Computed values

With DFT-r2SCAN, we obtain for monoclinic Au₈Ga₂Sn (C2/m, No. 12) a V_zz at the Ga nucleus of -4.97 ×10²¹ V/m², an EFG asymmetry (Ga) of 0.57, an unsigned quadrupole coupling constant (QCC) of Ga of 20.5 MHz, a highest Ga NQR frequency of 10.8 MHz, a V_zz at the Sn nucleus of 12.8 ×10²¹ V/m² and an EFG asymmetry (Sn) of 0.53.
With DFT-r2SCAN, we obtain for monoclinic Pb₂CdUO₆ (P2₁/c, No. 14) a V_zz at the Pb nucleus of -11.8 ×10²¹ V/m², an EFG asymmetry (Pb) of 0.25, a V_zz at the Cd nucleus of 6.33 ×10²¹ V/m², an EFG asymmetry (Cd) of 0.80, a V_zz at the U nucleus of -23.6 ×10²¹ V/m² and an EFG asymmetry (U) of 0.23.
Calculations on rhombohedral TlInICl (R3m, No. 160) with r²SCAN+rVV10 yield a V_zz at the I nucleus of 5.57 ×10²¹ V/m², an EFG asymmetry (I) of 0.00, an unsigned quadrupole coupling constant (QCC) of I of 92.6 MHz, a highest I NQR frequency of 27.8 MHz, a V_zz at the Cl nucleus of -0.128 ×10²¹ V/m² and an EFG asymmetry (Cl) of 0.00.
With r²SCAN+rVV10, we obtain for TlCeP2Se6 (P21/c) a V_zz at the Tl nucleus of 6.30 ×10²¹ V/m² and an EFG asymmetry (Tl) of 0.36.
Calculations on monoclinic CmCrPo₂O (C2/m, No. 12) with DFT-r2SCAN yield a V_zz at the O nucleus of 2.69 ×10²¹ V/m², an EFG asymmetry (O) of 0.44, an unsigned quadrupole coupling constant (QCC) of O of 1.67 MHz and a highest O NQR frequency of 0.483 MHz.
With DFT-r2SCAN, we obtain for monoclinic La₈IrCu₂ (C2/m, No. 12) a V_zz at the Cu nucleus of -2.25 ×10²¹ V/m², an EFG asymmetry (Cu) of 0.55, an unsigned quadrupole coupling constant (QCC) of Cu of 12.0 MHz and a highest Cu NQR frequency of 6.27 MHz.
With DFT-r2SCAN, we obtain for orthorhombic Ti₂Pd₂Pt (Cmcm, No. 63) a V_zz at the Ti nucleus of 1.21 ×10²¹ V/m², an EFG asymmetry (Ti) of 0.45, an unsigned quadrupole coupling constant (QCC) of Ti of 7.21 MHz, a highest Ti NQR frequency of 1.51 MHz, a V_zz at the Pd nucleus of -6.07 ×10²¹ V/m² and an EFG asymmetry (Pd) of 0.07.
Calculations on ZrAuGaAl (Pmmm) with DFT-r2SCAN yield a V_zz at the Zr nucleus of -1.36 ×10²¹ V/m², an EFG asymmetry (Zr) of 0.54, an unsigned quadrupole coupling constant (QCC) of Zr of 5.78 MHz, a highest Zr NQR frequency of 1.65 MHz, a V_zz at the Ga nucleus of 9.54 ×10²¹ V/m² and an EFG asymmetry (Ga) of 0.19.
Calculations on tetragonal Mo₂Ru₅AlB₂ (P4/mbm, No. 127) with DFT-r2SCAN yield a V_zz at the Mo nucleus of -7.23 ×10²¹ V/m², an EFG asymmetry (Mo) of 0.89, an unsigned quadrupole coupling constant (QCC) of Mo of 3.85 MHz, a highest Mo NQR frequency of 1.04 MHz, a V_zz at the Al nucleus of 0.35 ×10²¹ V/m² and an EFG asymmetry (Al) of 0.00.
With DFT-r2SCAN, we obtain for K2ZrSi2O7 (P21/c) a V_zz at the Zr nucleus of 2.70 ×10²¹ V/m², an EFG asymmetry (Zr) of 0.98, an unsigned quadrupole coupling constant (QCC) of Zr of 11.5 MHz and a highest Zr NQR frequency of 3.05 MHz.
With DFT-r2SCAN, we obtain for monoclinic Ru₂O₅ (C2/m, No. 12) a V_zz at the Ru nucleus of 7.96 ×10²¹ V/m², an EFG asymmetry (Ru) of 0.90, an unsigned quadrupole coupling constant (QCC) of Ru of 88.6 MHz and a highest Ru NQR frequency of 23.8 MHz.
Calculations on monoclinic NiPtP (P2₁/m, No. 11) with DFT-r2SCAN yield a V_zz at the Ni nucleus of -0.73 ×10²¹ V/m², an EFG asymmetry (Ni) of 0.99, an unsigned quadrupole coupling constant (QCC) of Ni of 2.85 MHz, a highest Ni NQR frequency of 1.64 MHz, a V_zz at the P nucleus of 1.10 ×10²¹ V/m² and an EFG asymmetry (P) of 0.86.
Calculations on Cs3Mn2Br7 (I4/mmm) with r²SCAN+U+rVV10 yield a V_zz at the Mn nucleus of -1.01 ×10²¹ V/m², an EFG asymmetry (Mn) of 0.00, an unsigned quadrupole coupling constant (QCC) of Mn of 8.09 MHz and a highest Mn NQR frequency of 2.43 MHz.
Calculations on trigonal CdCo₂F₆ (P3̄1m, No. 162) with r²SCAN+U yield a V_zz at the F nucleus of -7.37 ×10²¹ V/m² and an EFG asymmetry (F) of 0.47.
Calculations on Cs5KH6 (C2/m) with r²SCAN+rVV10 yield a V_zz at the K nucleus of -0.141 ×10²¹ V/m², an EFG asymmetry (K) of 0.52, an unsigned quadrupole coupling constant (QCC) of K of 0.206 MHz and a highest K NQR frequency of 0.108 MHz.
Calculations on hexagonal LaCuAl (P6̄2m, No. 189) with DFT-r2SCAN yield a V_zz at the La nucleus of 10.4 ×10²¹ V/m², an EFG asymmetry (La) of 0.40, an unsigned quadrupole coupling constant (QCC) of La of 51.6 MHz, a highest La NQR frequency of 10.9 MHz, a V_zz at the Al nucleus of 0.61 ×10²¹ V/m² and an EFG asymmetry (Al) of 0.47.